| Compound | Space group | Case | Method | Remark | Formation energy [eV] |
|---|---|---|---|---|---|
| NbHf2TiO8 | P1, No. 1 | neutral interstitial hafnium (Hf_{i}), 36-atom cell, from the pure elements | DFT (r2SCAN) | doubtful: it includes the strain energy of another functional's geometry | 1.97 |
| CsGaBiH | P3m1 | neutral Ga vacancy, 36-atom cell, from the pure elements | DFT (r2SCAN) | doubtful | 1.40 |
| In3Sc2 | P4/m, No. 83 | neutral indium-on-scandium antisite defect (InSc), 30-atom cell, Sc-rich | PET-OMat-S (machine-learned potential) | - | 1.93 |
| Hf2CoCu3Al2 | P3m1 | neutral Cu vacancy (next to 3 Al, 1 Co, 3 Cu and 4 Hf), 32-atom cell, from the pure elements | optB88-vdW | doubtful: it includes the strain energy of another functional's geometry | 1.18 |
| Ga9ZrSc2 | P4/mmm, No. 123 | neutral interstitial boron (B_{i}), 48-atom cell, from the pure elements | PET-OMat-S (machine-learned potential) | - | 1.81 |
| YCa8 | I4/mmm, No. 139 | neutral vacant calcium site (VCa) (next to 10 Ca and 2 Y), 27-atom cell, Ca-rich | SevenNet-l3i5 (machine-learned potential) | - | 0.78 |
| Hg4CdSe3Te2 | Cm, No. 8 | neutral tellurium-on-selenium antisite defect (TeSe) (site 2 of 3), 30-atom cell, from the pure elements | DFT (r2SCAN) | - | 0.13 |
| Ga3PdRh2Sc3 | P31m, No. 157 | neutral scandium-on-rhodium antisite defect (ScRh), 27-atom cell, from the pure elements | PET-OMat-S (machine-learned potential) | - | 2.17 |
| Cu2YCaGe2 | P-3m1, No. 164 | neutral copper-on-germanium antisite defect (CuGe), 24-atom cell, from the pure elements | hybrid DFT (HSE06) | doubtful: it includes the strain energy of another functional's geometry | 1.46 |
| Nb4B2SnP | P-6m2 | neutral P vacancy, 32-atom cell, from the pure elements | DFT (r2SCAN) | - | 3.78 |
| In2Al5As7 | Cm | neutral As-on-In antisite (site 2 of 2), 42-atom cell, from the pure elements | DFT (PBEsol) | - | 1.55 |
| CuAgNiCo5 | P2, No. 3 | neutral vacant silver site (VAg), 32-atom cell, from the pure elements | MACE-MPA-0 (machine-learned potential) | - | 0.44 |